formula, case, functional, ¹⁴N Fermi contact hyperfine constant [MHz], ¹⁴N anisotropic hyperfine constant b (A∥ = a + 2b) [MHz], ¹⁴N nuclear quadrupole coupling constant [MHz], integrated spin magnetization in the atom's Voronoi volume [electrons]
AlN, "Li–Mg complex (LiAl–MgAl), charge -1, spin 1, about Cs symmetry, nucleus: N with 3 Al at 1.82 to 1.85 Å and 1 Li at 1.92 Å, 3.23 Å from the atom with the most spin, mean of 2 alike", DD-PBE0 on HSE06 geometries, 2.45, 1.37, -0.53, 0.064